[DFT-r2SCAN] Ti3Pt2Zn2 in Cmmm: shear elastic modulus = 84.0 GPa, E = 215 GPa, Poisson's coefficient ν = 0.28, density = 10.4 g/cm^3, B = 164 GPa, universal elastic anisotropy index = 0.96
[DFT-r2SCAN] SrNF in C2/m, #12: shear elastic modulus = 35.4 GPa, E = 90.8 GPa, Poisson's coefficient ν = 0.28, density = 4.21 g/cm^3, B = 69.2 GPa, universal elastic anisotropy index = 0.32
[DFT-r2SCAN] Sc4PdCu2Zn in R-3m, #166: shear elastic modulus = 44.8 GPa, E = 116 GPa, Poisson's coefficient ν = 0.30, density = 5.65 g/cm^3, B = 97.3 GPa, universal elastic anisotropy index = 0.30
[r²SCAN+rVV10] MnAl2Te4 in P-42m, #111: shear elastic modulus = 17.8 GPa, E = 45.9 GPa, Poisson's coefficient ν = 0.29, density = 4.70 g/cm^3, B = 36.1 GPa, universal elastic anisotropy index = 1.1